Formula & Symmetry & Theory & Remark & Relative total energy (Pccn phase taken as zero) [meV atom⁻¹] \\
\hline
LiMnF3 & R-3 & MACE-MPA-0 (machine-learned potential) & not the ground state & 29.43 \\